Relaxed structures from a DFT study of Au on Zn's site in MgZn3Se4 (P-43m)

They can include metastable forms and reference structures, such as a clean host or a free molecule. Learned potentials proposed many of the starting structures, and made any amorphous part.

A periodic cell (AuMg6Se24Zn17, charge +1), relaxed in r2SCAN:
48
Lattice="-5.7376 -5.7376 5.7376 -5.7376 5.7376 5.7376 -5.7376 0 -11.4751" pbc="T T T"
Se -7.195 -1.409 -9.983
Se -9.957 -1.448 -7.222
Se -7.356 1.604 -7.107
Zn -8.453 -2.815 -5.862
Mg -5.713 0.103 -5.779
Mg -11.5 -5.633 -5.698
Mg -11.482 -0.075 -5.722
Zn -8.767 2.923 -5.616
Se -9.857 -4.138 -4.366
Se -7.137 -1.44 -4.316
Se -10.065 1.406 -4.213
Au -11.477 -2.9 -2.869
Zn -8.587 -0.072 -2.891
Zn -2.871 -0.042 -2.869
Zn -11.478 2.898 -2.868
Zn -5.776 2.852 -2.886
Se -7.149 -4.26 -1.459
Se -4.262 -1.486 -1.454
Se -12.889 1.407 -1.526
Se -7.252 1.452 -1.493
Se -10.017 4.325 -1.492
Se -9.881 -1.588 -1.373
Mg -11.474 -0.072 -0.014
Mg -5.759 -0.006 -0.026
Zn -8.63 2.879 -0.025
Zn -8.478 -2.939 0.119
Se -10.004 1.44 1.428
Se -9.996 -4.269 1.5
Se -12.995 -1.452 1.484
Se -7.155 -1.457 1.517
Se -4.328 1.476 1.46
Se -7.218 4.248 1.457
Zn -2.888 0.073 2.84
Zn -11.434 2.862 2.845
Zn -5.699 -2.886 2.881
Zn -8.611 0.001 2.87
Zn -14.321 0.069 2.898
Zn -5.782 2.858 2.893
Se -7.218 -4.269 4.235
Se -10.064 -1.458 4.226
Se -7.213 1.438 4.311
Se -4.346 4.299 4.314
Zn -8.734 -2.944 5.618
Mg -11.46 -0.005 5.769
Zn -8.581 2.885 5.76
Se -7.34 -1.594 7.114
Se -9.96 1.455 7.227
Zn -8.629 -0.071 8.627

A periodic cell (AuMg6Se24Zn17, charge +1, atomic moments summing to 1.4 μB), relaxed in r2SCAN:
48
Lattice="-5.7376 -5.7376 5.7376 -5.7376 5.7376 5.7376 -5.7376 0 -11.4751" pbc="T T T"
Se -7.216 -1.447 -9.994
Se -7.374 1.48 -7.172
Zn -8.508 -2.826 -5.797
Mg -5.709 0.069 -5.789
Mg -11.506 -5.668 -5.685
Mg -11.485 -0.033 -5.699
Zn -8.709 2.906 -5.68
Se -9.832 -4.264 -4.303
Se -7.151 -1.434 -4.309
Se -10.04 1.453 -4.241
Au -11.474 -2.99 -2.881
Zn -8.548 0.016 -2.915
Zn -2.87 -0.018 -2.868
Zn -11.477 2.891 -2.869
Zn -5.724 2.854 -2.877
Se -7.156 -4.268 -1.474
Se -9.909 -1.483 -1.487
Se -4.269 -1.472 -1.47
Se -12.914 1.456 -1.495
Se -7.212 1.482 -1.479
Se -10 4.291 -1.48
Zn -8.541 -2.911 0.018
Mg -11.473 -0.032 -0.035
Mg -5.754 -0.003 -0.019
Zn -8.614 2.875 -0.004
Se -12.928 -1.491 1.448
Se -10.003 1.447 1.441
Se -9.985 -4.261 1.466
Se -7.203 -1.462 1.475
Se -4.32 1.47 1.472
Se -7.21 4.263 1.473
Zn -2.949 -0.03 2.835
Zn -11.448 2.87 2.842
Zn -5.754 -2.882 2.875
Zn -14.258 -0.036 2.904
Zn -8.609 0.002 2.869
Zn -5.767 2.868 2.894
Se -7.229 -4.258 4.274
Se -10.019 -1.462 4.263
Se -4.289 -1.485 4.291
Se -7.212 1.446 4.296
Se -4.329 4.304 4.309
Zn -8.672 -2.904 5.718
Zn -8.6 2.878 5.737
Mg -11.464 -0.003 5.762
Se -7.314 -1.479 7.231
Se -10.005 1.488 7.215
Zn -8.669 0.023 8.653

A periodic cell (AuMg6Se24Zn17, charge +3), relaxed in r2SCAN:
48
Lattice="-5.7376 -5.7376 5.7376 -5.7376 5.7376 5.7376 -5.7376 0 -11.4751" pbc="T T T"
Se -7.201 -1.427 -9.988
Se -9.981 -1.473 -7.219
Se -7.405 1.58 -7.148
Zn -8.439 -2.788 -5.865
Mg -5.712 0.085 -5.787
Mg -11.501 -5.656 -5.689
Mg -11.469 -0.066 -5.724
Zn -8.772 2.945 -5.611
Se -9.807 -4.16 -4.329
Se -7.145 -1.429 -4.313
Se -10.067 1.432 -4.227
Au -11.475 -2.994 -2.877
Zn -8.547 0 -2.938
Zn -2.868 -0.018 -2.869
Zn -11.478 2.895 -2.867
Zn -5.758 2.855 -2.861
Se -7.143 -4.253 -1.474
Se -9.899 -1.54 -1.471
Se -4.249 -1.474 -1.47
Se -12.889 1.431 -1.509
Se -7.25 1.464 -1.479
Se -10.014 4.308 -1.482
Mg -11.489 -0.064 -0.007
Mg -5.758 -0.017 -0.03
Zn -8.624 2.872 0.003
Zn -8.506 -2.972 0.074
Se -10.004 1.441 1.444
Se -10.009 -4.253 1.491
Se -12.975 -1.473 1.486
Se -7.207 -1.47 1.481
Se -4.336 1.473 1.468
Se -7.223 4.258 1.475
Zn -2.936 -0.002 2.793
Zn -11.432 2.89 2.838
Zn -5.72 -2.882 2.857
Zn -8.608 -0.001 2.871
Zn -5.775 2.879 2.898
Zn -14.276 -0.006 2.951
Se -7.204 -4.251 4.25
Se -10.016 -1.471 4.257
Se -7.207 1.439 4.297
Se -4.336 4.305 4.312
Zn -8.712 -2.974 5.661
Zn -8.584 2.878 5.732
Mg -11.463 -0.014 5.767
Se -7.327 -1.545 7.213
Se -9.968 1.469 7.212
Zn -8.672 0.002 8.672

A periodic cell (AuMg6Se24Zn17, charge +3, atomic moments summing to 1.4 μB), relaxed in r2SCAN:
48
Lattice="-5.7376 -5.7376 5.7376 -5.7376 5.7376 5.7376 -5.7376 0 -11.4751" pbc="T T T"
Se -7.202 -1.436 -9.989
Se -9.975 -1.471 -7.219
Se -7.372 1.56 -7.156
Zn -8.45 -2.788 -5.853
Mg -5.699 0.081 -5.773
Zn -8.765 2.943 -5.623
Se -9.849 -4.174 -4.32
Se -7.145 -1.441 -4.301
Se -10.058 1.42 -4.231
Au -11.479 -2.912 -2.869
Zn -8.544 0 -2.927
Zn -2.869 -0.03 -2.871
Zn -11.477 2.896 -2.867
Zn -5.756 2.857 -2.866
Se -7.143 -4.253 -1.47
Se -4.247 -1.478 -1.463
Se -12.902 1.422 -1.506
Se -7.243 1.468 -1.479
Se -10.012 4.303 -1.485
Se -9.881 -1.545 -1.437
Mg -11.483 -0.046 0.006
Mg -5.756 -0.018 -0.033
Zn -8.627 2.874 0.001
Zn -8.487 -2.951 0.091
Se -9.997 1.44 1.446
Se -9.998 -4.252 1.494
Se -12.98 -1.473 1.483
Se -7.188 -1.462 1.496
Se -4.335 1.474 1.47
Se -7.226 4.254 1.469
Zn -2.929 0.005 2.795
Zn -11.419 2.879 2.844
Zn -5.718 -2.883 2.861
Zn -14.278 0.007 2.942
Zn -8.608 -0.003 2.871
Zn -5.793 2.869 2.891
Se -7.214 -4.254 4.243
Se -10.029 -1.465 4.247
Se -7.214 1.437 4.298
Se -4.337 4.29 4.301
Zn -8.729 -2.966 5.642
Mg -5.736 -0.053 5.736
Zn -8.585 2.875 5.734
Mg -5.775 -5.662 5.769
Mg -11.465 -0.017 5.771
Se -7.344 -1.555 7.175
Se -9.97 1.468 7.214
Zn -8.674 -0.005 8.665

A periodic cell (AuMg6Se24Zn17, charge -1), relaxed in r2SCAN:
48
Lattice="-5.7376 -5.7376 5.7376 -5.7376 5.7376 5.7376 -5.7376 0 -11.4751" pbc="T T T"
Zn -8.631 -0.036 -8.575
Se -10.019 -1.509 -7.179
Se -7.3 1.385 -7.148
Mg -5.738 0.001 -5.763
Zn -8.634 2.83 -5.752
Zn -8.563 -2.908 -5.743
Se -9.89 -4.357 -4.343
Se -7.182 -1.474 -4.269
Se -10.017 1.455 -4.253
Au -11.466 -2.883 -2.88
Zn -8.58 -0.001 -2.859
Zn -2.864 -0.003 -2.878
Zn -11.47 2.865 -2.878
Se -7.192 -4.286 -1.48
Se -4.262 -1.471 -1.474
Se -12.921 1.452 -1.505
Se -7.167 1.488 -1.479
Se -9.987 4.265 -1.484
Se -9.895 -1.405 -1.405
Zn -8.569 -2.851 -0.009
Mg -17.196 0.002 0.012
Mg -11.453 -0.013 -0.027
Mg -5.734 -0.004 -0.004
Zn -8.601 2.861 -0.016
Se -9.979 -4.278 1.443
Se -12.914 -1.513 1.424
Se -7.177 -1.468 1.49
Se -1.475 -1.471 1.468
Se -10 1.474 1.466
Se -4.271 1.451 1.466
Se -7.202 4.267 1.457
Zn -11.452 -2.878 2.829
Zn -14.299 -0.043 2.822
Zn -5.742 -2.88 2.893
Zn -8.597 0 2.86
Zn -11.474 2.862 2.866
Zn -5.728 2.863 2.856
Se -10.016 -1.468 4.234
Se -7.216 -4.282 4.276
Se -7.199 1.475 4.257
Se -4.282 4.263 4.256
Zn -8.628 -2.861 5.73
Mg -11.464 -0.004 5.726
Mg -5.748 -0.015 5.749
Zn -8.599 2.863 5.737
Se -7.307 -1.408 7.126
Se -10.03 1.488 7.2
Zn -8.623 -0.005 8.579

A periodic cell (AuMg6Se24Zn17, atomic moments summing to 0.7 μB), relaxed in r2SCAN with forces of up to 0.12 eV/Å left:
48
Lattice="-5.7376 -5.7376 5.7376 -5.7376 5.7376 5.7376 -5.7376 0 -11.4751" pbc="T T T"
Se -7.2 -1.424 -9.981
Se -9.989 -1.466 -7.192
Se -7.345 1.508 -7.108
Zn -8.492 -2.841 -5.809
Mg -5.721 0.073 -5.764
Mg -11.486 -5.663 -5.701
Mg -11.491 -0.044 -5.709
Zn -8.719 2.896 -5.658
Se -9.862 -4.233 -4.359
Se -7.151 -1.445 -4.292
Se -10.044 1.427 -4.22
Au -11.476 -2.966 -2.87
Zn -8.589 -0.049 -2.862
Zn -2.866 -0.023 -2.866
Zn -11.473 2.884 -2.865
Zn -5.754 2.861 -2.893
Se -7.168 -4.257 -1.452
Se -4.265 -1.471 -1.453
Se -12.902 1.43 -1.509
Se -7.217 1.471 -1.481
Se -10.007 4.313 -1.484
Se -9.913 -1.514 -1.398
Mg -11.457 -0.042 -0.016
Mg -5.751 0.006 -0.008
Zn -8.619 2.88 -0.021
Zn -8.53 -2.878 0.067
Se -10.003 1.465 1.449
Se -9.985 -4.265 1.484
Se -12.96 -1.465 1.464
Se -7.166 -1.451 1.514
Se -4.301 1.477 1.464
Se -7.208 4.263 1.461
Zn -5.719 -2.877 2.896
Zn -14.306 0.038 2.876
Zn -8.606 0.015 2.874
Zn -2.899 0.034 2.875
Zn -11.452 2.867 2.862
Zn -5.758 2.866 2.884
Se -10.049 -1.452 4.234
Se -7.223 -4.265 4.261
Se -7.205 1.464 4.299
Se -4.323 4.293 4.3
Zn -8.682 -2.882 5.675
Mg -11.459 0.007 5.759
Zn -8.586 2.888 5.762
Se -7.306 -1.514 7.146
Se -9.988 1.477 7.226
Zn -8.621 -0.043 8.611

A periodic cell (AuMg6Se24Zn17, charge +2, atomic moments summing to 0.7 μB), relaxed in r2SCAN:
48
Lattice="-5.7376 -5.7376 5.7376 -5.7376 5.7376 5.7376 -5.7376 0 -11.4751" pbc="T T T"
Se -7.195 -1.418 -9.988
Se -9.974 -1.454 -7.222
Se -7.39 1.591 -7.119
Zn -8.443 -2.796 -5.873
Mg -5.708 0.096 -5.779
Mg -11.507 -5.641 -5.696
Mg -11.475 -0.064 -5.724
Zn -8.771 2.942 -5.608
Se -9.823 -4.15 -4.357
Se -7.144 -1.43 -4.315
Se -10.066 1.421 -4.221
Au -11.476 -3.029 -2.874
Zn -8.576 -0.04 -2.911
Zn -2.873 -0.036 -2.869
Zn -11.477 2.897 -2.868
Zn -5.77 2.854 -2.867
Se -7.151 -4.248 -1.464
Se -4.261 -1.479 -1.457
Se -12.889 1.421 -1.518
Se -7.253 1.457 -1.485
Se -10.018 4.319 -1.485
Se -9.92 -1.567 -1.438
Mg -11.482 -0.059 -0.008
Mg -5.757 -0.006 -0.024
Zn -8.629 2.878 -0.015
Zn -8.503 -2.951 0.095
Se -10.002 1.44 1.438
Se -10.004 -4.257 1.499
Se -12.98 -1.456 1.488
Se -7.184 -1.461 1.494
Se -4.326 1.483 1.463
Se -7.219 4.254 1.462
Zn -2.91 0.035 2.812
Zn -11.432 2.874 2.839
Zn -5.702 -2.886 2.863
Zn -14.296 0.034 2.929
Zn -8.61 0 2.871
Zn -5.782 2.869 2.896
Se -7.209 -4.258 4.236
Se -10.036 -1.462 4.251
Se -7.21 1.437 4.302
Se -4.34 4.307 4.313
Zn -8.71 -2.959 5.64
Zn -8.581 2.886 5.746
Mg -11.465 -0.005 5.768
Se -7.304 -1.573 7.181
Se -9.96 1.461 7.216
Zn -8.645 -0.038 8.646

A periodic cell (AuMg6Se24Zn17, charge +2, atomic moments summing to 2.1 μB), relaxed in r2SCAN:
48
Lattice="-5.7376 -5.7376 5.7376 -5.7376 5.7376 5.7376 -5.7376 0 -11.4751" pbc="T T T"
Se -7.318 1.446 -7.184
Zn -8.538 -2.813 -5.783
Mg -5.69 0.018 -5.749
Zn -8.675 2.921 -5.695
Se -9.902 -4.285 -4.287
Se -7.178 -1.452 -4.283
Se -10.02 1.462 -4.262
Au -11.479 -2.875 -2.866
Zn -8.547 0.042 -2.924
Zn -2.869 -0.009 -2.869
Zn -11.478 2.878 -2.868
Zn -5.729 2.859 -2.865
Se -7.174 -4.268 -1.475
Se -4.259 -1.47 -1.475
Se -12.936 1.461 -1.474
Se -7.213 1.478 -1.472
Se -9.999 4.264 -1.476
Se -9.901 -1.454 -1.449
Zn -8.531 -2.928 0.048
Mg -11.488 0.005 0.009
Mg -5.743 -0.013 -0.022
Mg -0.051 0.018 0.013
Zn -8.608 2.863 0.011
Se -9.999 -4.257 1.473
Se -12.937 -1.483 1.464
Se -7.202 -1.46 1.475
Se -1.48 -1.474 1.477
Se -9.999 1.454 1.463
Se -4.303 1.469 1.475
Se -7.218 4.265 1.475
Zn -2.933 -0.047 2.812
Zn -5.745 -2.876 2.863
Zn -14.282 -0.046 2.926
Zn -8.606 -0.004 2.869
Zn -11.449 2.87 2.858
Zn -5.765 2.872 2.876
Se -7.215 -4.255 4.264
Se -10.014 -1.46 4.261
Se -4.28 -1.482 4.278
Se -7.213 1.456 4.274
Se -4.301 4.287 4.286
Zn -8.683 -2.929 5.688
Mg -5.731 0.005 5.73
Zn -8.605 2.863 5.723
Mg -11.473 -0.013 5.761
Se -7.315 -1.455 7.186
Se -10.003 1.48 7.207
Zn -8.669 0.04 8.66

A periodic cell (AuMg6Se24Zn17, atomic moments summing to 0.7 μB), relaxed in r2SCAN:
48
Lattice="-5.7376 -5.7376 5.7376 -5.7376 5.7376 5.7376 -5.7376 0 -11.4751" pbc="T T T"
Se -7.204 -1.409 -9.991
Se -7.385 1.482 -7.085
Zn -8.479 -2.81 -5.846
Mg -5.712 0.073 -5.765
Zn -8.719 2.938 -5.658
Se -9.815 -4.261 -4.417
Se -7.155 -1.436 -4.3
Se -10.042 1.451 -4.243
Au -11.469 -3.165 -2.886
Zn -8.596 -0.032 -2.88
Zn -2.864 -0.004 -2.878
Zn -11.459 2.908 -2.884
Se -7.161 -4.239 -1.465
Se -4.257 -1.457 -1.47
Se -12.886 1.454 -1.527
Se -7.214 1.479 -1.496
Se -9.994 4.327 -1.497
Se -9.928 -1.507 -1.44
Zn -8.538 -2.842 0.034
Mg -11.442 -0.027 -0.036
Mg -5.746 0.015 -0.023
Zn -8.603 2.896 -0.033
Se -9.994 1.482 1.434
Se -4.305 1.494 1.449
Se -9.974 -4.248 1.464
Se -12.934 -1.457 1.458
Se -7.166 -1.442 1.495
Se -7.205 4.277 1.456
Zn -11.476 -2.875 2.84
Zn -11.446 2.886 2.847
Zn -5.726 -2.877 2.875
Zn -14.278 0.036 2.869
Zn -8.599 0.025 2.857
Zn -2.925 0.035 2.853
Zn -5.757 2.874 2.877
Se -10.035 -1.44 4.225
Se -7.228 -4.247 4.255
Se -4.268 -1.462 4.265
Se -7.207 1.474 4.288
Mg -5.752 -5.667 5.744
Zn -8.672 -2.851 5.684
Mg -11.457 0.017 5.745
Zn -8.584 2.903 5.745
Mg -5.759 -0.033 5.759
Se -7.28 -1.514 7.157
Se -9.981 1.487 7.208
Zn -8.6 -0.024 8.588
Se -10.048 -1.432 10.009

A periodic cell (AuMg6Se24Zn17, charge -1), relaxed in r2SCAN:
48
Lattice="-5.7376 -5.7376 5.7376 -5.7376 5.7376 5.7376 -5.7376 0 -11.4751" pbc="T T T"
Mg -5.767 -0.004 -11.443
Se -7.342 1.368 -7.122
Zn -8.578 -2.899 -5.744
Mg -5.762 -0.007 -5.749
Zn -8.666 2.823 -5.728
Se -9.871 -4.4 -4.367
Se -7.206 -1.483 -4.259
Se -10.043 1.437 -4.234
Au -11.542 -3.065 -3.002
Zn -2.896 -0.027 -2.859
Zn -11.495 2.848 -2.865
Zn -5.738 2.841 -2.902
Zn -8.625 -0.041 -2.829
Se -7.213 -4.293 -1.454
Se -4.294 -1.49 -1.455
Se -12.94 1.439 -1.487
Se -7.203 1.47 -1.473
Se -10.015 4.26 -1.475
Se -9.977 -1.47 -1.44
Zn -8.621 -2.852 -0.01
Mg -11.464 -0.041 -0.025
Mg -5.768 -0.015 0.011
Zn -8.625 2.857 -0.011
Se -12.937 -1.525 1.44
Se -10.002 -4.297 1.459
Se -7.218 -1.485 1.5
Se -1.506 -1.479 1.493
Se -4.299 1.443 1.475
Se -10.027 1.463 1.468
Se -7.228 4.251 1.474
Zn -5.788 -2.901 2.91
Zn -14.305 -0.054 2.853
Zn -8.625 -0.003 2.87
Zn -2.931 -0.044 2.917
Zn -11.503 2.845 2.874
Zn -5.748 2.853 2.872
Se -10.048 -1.475 4.241
Se -7.263 -4.293 4.298
Se -4.323 -1.522 4.308
Se -7.225 1.465 4.272
Se -4.316 4.252 4.28
Zn -8.658 -2.849 5.747
Mg -11.489 -0.016 5.747
Mg -5.781 -0.026 5.768
Zn -8.621 2.854 5.756
Se -7.334 -1.415 7.155
Se -10.056 1.478 7.221
Zn -8.653 -0.018 8.61

A periodic cell (AuMg12Se48Zn35, charge -1), relaxed in r2SCAN:
96
Lattice="5.7376 11.4751 5.7376 5.7376 5.7376 -11.4751 -5.7376 11.4751 -5.7376" pbc="T T T"
Mg 0.019 17.222 -17.19
Zn 2.864 11.471 -14.336
Zn -0.003 14.359 -14.345
Zn 2.9 22.959 -14.31
Se 4.267 12.94 -12.939
Se 1.473 15.752 -12.95
Zn 2.86 8.626 -11.475
Mg 5.725 11.452 -11.454
Zn 2.861 14.344 -11.485
Mg -0.015 17.227 -11.493
Zn 2.896 20.105 -11.467
Mg 5.741 22.956 -11.468
Se 4.168 10.07 -10.067
Se 1.449 12.964 -10.023
Se -1.471 15.743 -10.004
Se 4.273 15.737 -10.007
Se 1.479 18.682 -10.016
Se 7.212 18.671 -9.999
Se 4.293 21.492 -9.982
Zn 2.846 5.734 -8.572
Zn 0.012 8.6 -8.608
Au 5.744 8.614 -8.604
Zn -2.861 11.47 -8.606
Zn 2.847 11.475 -8.628
Zn -0.003 14.345 -8.624
Zn 5.737 14.325 -8.606
Zn 2.865 17.208 -8.618
Zn 0.003 20.078 -8.624
Zn 5.735 20.076 -8.607
Zn 2.868 22.955 -8.611
Se 1.468 10 -7.202
Se -1.438 12.935 -7.231
Se 4.267 12.93 -7.208
Se 1.472 15.739 -7.212
Se 7.206 15.736 -7.207
Se 4.275 18.666 -7.211
Se 10.007 18.677 -7.197
Se 1.472 21.478 -7.21
Se 7.185 21.478 -7.224
Se 4.266 24.425 -7.206
Se 4.171 7.141 -7.139
Se 7.318 10.074 -7.136
Mg 5.758 11.453 -5.753
Zn 2.878 20.073 -5.751
Zn 2.864 2.868 -5.73
Mg -0.002 5.732 -5.729
Zn 2.853 8.575 -5.728
Mg 0 11.465 -5.741
Zn -2.846 14.31 -5.739
Zn 2.875 14.332 -5.747
Zn 8.609 14.345 -5.726
Mg 0.006 17.206 -5.74
Mg 5.74 17.202 -5.733
Mg 5.739 22.95 -5.744
Se -1.443 9.977 -4.274
Se 4.265 10.002 -4.274
Se -4.167 12.873 -4.332
Se 1.469 12.941 -4.271
Se 7.198 12.949 -4.262
Se -1.458 15.747 -4.271
Se 4.265 15.734 -4.267
Se 9.995 15.755 -4.258
Se 1.476 18.682 -4.278
Se 7.2 18.673 -4.276
Se 4.272 21.473 -4.277
Se 1.449 7.186 -4.239
Zn -0.001 2.867 -2.856
Zn 2.863 5.722 -2.86
Zn -0.005 8.585 -2.863
Zn -2.848 11.464 -2.893
Zn 2.864 11.458 -2.875
Zn -0.006 14.339 -2.87
Zn 5.724 14.327 -2.86
Zn 2.864 17.205 -2.871
Zn 0.019 20.087 -2.87
Se 1.476 4.256 -1.457
Se 4.278 7.204 -1.471
Se 1.469 9.995 -1.467
Se -1.456 12.936 -1.462
Se 4.256 12.929 -1.463
Se 1.467 15.745 -1.465
Se 7.172 15.713 -1.457
Se -1.433 18.714 -1.456
Se 4.269 18.671 -1.473
Se 1.476 21.481 -1.477
Zn 2.868 8.593 0
Mg 0.006 11.469 0.002
Mg 5.742 11.47 -0.002
Zn 2.863 14.338 0.001
Zn 2.873 20.081 -0.007
Se 1.48 7.195 1.474
Se 4.276 10.002 1.464
Se 7.202 12.937 1.474
Se 4.262 15.736 1.473
Se 1.473 18.688 1.471
Zn 2.884 11.468 2.88

A periodic cell (AuMg12Se48Zn35, atomic moments summing to 0.7 μB), relaxed in r2SCAN:
96
Lattice="5.7376 11.4751 5.7376 5.7376 5.7376 -11.4751 -5.7376 11.4751 -5.7376" pbc="T T T"
Zn 2.85 11.496 -14.345
Zn 0.006 14.391 -14.331
Se 1.476 15.804 -12.951
Se 4.258 12.948 -12.929
Se 4.276 24.445 -12.932
Mg 5.742 5.798 -11.46
Mg 5.723 11.449 -11.464
Mg -0.01 11.495 -11.481
Zn 2.856 14.365 -11.49
Mg -0.002 17.274 -11.488
Mg 5.745 22.975 -11.464
Zn 2.93 20.077 -11.415
Se 4.171 9.994 -10.082
Se 7.204 12.917 -9.999
Se 1.471 12.961 -10.025
Se 4.273 15.739 -10.008
Se -1.46 15.782 -10.017
Se 1.48 18.693 -9.992
Se 4.294 21.511 -9.976
Se 7.203 24.461 -10.001
Zn 2.827 5.771 -8.598
Au 5.742 8.523 -8.607
Zn -2.876 11.493 -8.618
Zn 2.856 11.463 -8.626
Zn 5.733 14.325 -8.609
Zn 0.018 14.372 -8.641
Zn 2.874 17.204 -8.611
Zn 5.728 20.076 -8.606
Zn 2.881 22.981 -8.594
Se -1.43 12.958 -7.26
Se 1.444 10.03 -7.208
Se 4.273 12.914 -7.215
Se 1.481 15.742 -7.209
Se 7.2 15.741 -7.212
Se 4.263 18.68 -7.208
Se 1.475 21.502 -7.209
Se 7.167 21.503 -7.235
Se 4.271 24.464 -7.198
Se 4.129 7.236 -7.101
Se 7.31 9.989 -7.133
Zn 2.877 14.326 -5.75
Zn -2.775 14.408 -5.818
Zn 8.541 20.084 -5.792
Zn 2.867 2.908 -5.729
Mg -0.014 5.754 -5.735
Zn -2.867 8.633 -5.737
Zn 2.786 8.666 -5.661
Mg 5.752 11.446 -5.748
Mg -0.009 11.505 -5.739
Zn 8.617 14.377 -5.721
Mg 0.028 17.231 -5.742
Mg 5.726 17.205 -5.742
Zn 2.87 20.092 -5.746
Se -4.12 12.98 -4.376
Se -1.46 10.022 -4.266
Se 1.472 12.95 -4.262
Se 7.209 12.953 -4.276
Se 4.259 15.74 -4.272
Se -1.436 15.77 -4.268
Se 1.475 18.706 -4.266
Se 7.174 18.697 -4.28
Se 4.26 21.5 -4.279
Se 1.421 7.218 -4.231
Se 4.265 10.024 -4.25
Se 10.007 15.799 -4.249
Zn -0.008 2.885 -2.873
Zn 2.865 5.757 -2.877
Zn 5.742 8.617 -2.861
Zn -2.831 11.52 -2.873
Zn 2.872 11.49 -2.85
Zn 5.729 14.341 -2.875
Zn 0.019 14.366 -2.859
Zn -2.85 17.205 -2.851
Zn 2.866 17.223 -2.875
Zn 0.011 20.108 -2.857
Zn 5.715 20.099 -2.871
Zn -0.023 8.623 -2.836
Se 1.473 4.288 -1.483
Se 4.277 7.207 -1.47
Se 1.477 10.004 -1.457
Se -1.435 12.958 -1.45
Se 4.267 12.958 -1.454
Se 1.474 15.768 -1.458
Se 7.185 15.752 -1.469
Se 4.258 18.696 -1.468
Se 1.468 21.517 -1.459
Zn 2.864 8.586 0.005
Mg 0.016 11.469 0.012
Mg 5.735 11.481 0.006
Zn 2.866 14.362 0.009
Se 4.265 10.002 1.466
Se 1.47 12.952 1.471
Se 7.2 12.965 1.462
Se 4.257 15.767 1.477
Zn 2.867 11.47 2.864
Se 4.256 12.957 4.257

A periodic cell (AuMg12Se48Zn35, charge -1), relaxed in r2SCAN:
96
Lattice="5.7376 11.4751 5.7376 5.7376 5.7376 -11.4751 -5.7376 11.4751 -5.7376" pbc="T T T"
Zn 2.853 11.481 -14.327
Zn 0.001 14.367 -14.332
Zn 2.891 22.962 -14.284
Se 4.263 12.94 -12.933
Se 1.477 15.762 -12.942
Se 4.291 18.685 -12.917
Zn 2.842 8.649 -11.463
Zn 2.861 14.348 -11.484
Mg -0.01 17.225 -11.477
Mg 5.747 17.211 -11.458
Zn 2.866 20.124 -11.481
Mg 5.737 22.962 -11.458
Mg 5.739 5.759 -11.444
Mg 5.734 11.47 -11.448
Se 4.173 10.081 -10.062
Se 7.22 12.944 -9.988
Se 1.448 12.967 -10.025
Se -1.477 15.745 -10.003
Se 4.268 15.74 -10.003
Se 1.476 18.69 -10.008
Se 7.213 18.679 -9.988
Se 4.278 21.497 -9.983
Se 7.204 24.434 -9.995
Au 5.709 8.469 -8.725
Zn 2.834 5.736 -8.556
Zn 0.006 8.601 -8.6
Zn -2.864 11.481 -8.595
Zn 2.843 11.485 -8.624
Zn 5.734 14.334 -8.598
Zn 0.004 14.355 -8.629
Zn 2.863 17.215 -8.614
Zn 8.622 17.221 -8.572
Zn 5.727 20.084 -8.608
Zn 2.864 22.964 -8.604
Se 1.458 10.009 -7.198
Se 7.263 10.046 -7.175
Se -1.429 12.943 -7.232
Se 4.262 12.94 -7.203
Se 1.47 15.747 -7.208
Se 7.207 15.745 -7.192
Se 4.268 18.676 -7.204
Se 10 18.7 -7.178
Se 1.467 21.487 -7.201
Se 7.17 21.492 -7.218
Se 4.262 24.434 -7.198
Se 4.166 7.138 -7.123
Zn 2.854 2.867 -5.722
Mg -0.015 5.734 -5.72
Zn -2.871 8.613 -5.734
Zn 2.842 8.586 -5.721
Mg -0.001 11.472 -5.733
Mg 5.756 11.459 -5.747
Zn -2.812 14.341 -5.738
Zn 2.868 14.338 -5.741
Zn 8.619 14.362 -5.707
Mg 0.011 17.22 -5.736
Mg 5.734 17.21 -5.726
Zn 2.872 20.079 -5.74
Mg 5.723 22.958 -5.735
Se -4.115 12.846 -4.361
Se -1.437 9.975 -4.266
Se 4.26 10.006 -4.265
Se 1.467 12.945 -4.262
Se 7.197 12.958 -4.257
Se 4.26 15.741 -4.261
Se -1.448 15.77 -4.257
Se 1.475 18.688 -4.263
Se 7.197 18.677 -4.266
Se 4.266 21.481 -4.266
Se 1.447 7.184 -4.238
Se 9.998 15.768 -4.238
Zn 2.863 5.725 -2.857
Zn -0.004 8.579 -2.854
Zn 5.736 8.605 -2.876
Zn -2.818 11.467 -2.864
Zn 2.86 11.464 -2.864
Zn -0.008 14.346 -2.864
Zn 5.716 14.33 -2.853
Zn 2.863 17.209 -2.86
Zn 0.022 20.107 -2.857
Zn -0.001 2.883 -2.836
Se 4.271 7.208 -1.463
Se 1.464 9.998 -1.459
Se 4.251 12.935 -1.451
Se 1.464 15.75 -1.454
Se 4.264 18.678 -1.462
Se 1.473 21.497 -1.458
Se 1.481 4.266 -1.442
Se 7.163 15.716 -1.445
Se -1.434 18.726 -1.444
Zn 2.867 8.603 0.012
Mg 5.737 11.476 0.01
Zn 2.86 14.35 0.015
Se 4.269 10.013 1.481
Se 7.195 12.946 1.488
Se 4.258 15.745 1.491
